Computed values

- CaCu2Sn in P4/mmm, on the lattice of CaPd2Sn: HSE06 calculated band gap Eg 0.00 eV
- Ag5Pt in Pmmm: HSE06 calculated band gap Eg 0.00 eV
- Sr4Pt in P2/m, on the lattice of Ba4Pt: HISS DOS near EF (about ±0.2 eV) 0.675 states/eV per atom
- tetragonal PbTiO3, under uniaxial strain of -1% in the [100] direction: HSE06 calculated lowest direct bandgap 3.901 eV
- BaSrTe2 (barium strontium telluride) in No. 166: optB86b-vdW min. optical phonon freq. at Γ (imag. as negative) 81.14 cm⁻¹
- Cd2Zn5O7 (cadmium zinc oxide) in No. 160, fixed Mg2Zn5O7 cell: HSE06 calculated band gap Eg 1.21 eV
- NaCaLaF6 (sodium calcium lanthanum fluoride) in No. 143, under biaxial strain of -3% in the (0001) plane, other dimensions fixed: r²SCAN static relative permittivity 8.0
- Ti2GaB6 (titanium gallium boride) in No. 166: PET-OMat-S (machine-learned potential) bulk elastic modulus 241 GPa